{"compound": "CrICl(001)", "space_group": "Pmmn, orthorhombic", "method": "r2SCAN+rVV10", "ionization potential (IP) [eV]": 5.6}
{"compound": "LaCu₃Al₂(201)", "space_group": "Cmmm, orthorhombic", "method": "DFT-r2SCAN", "surface energy [J/m²]": 1.4}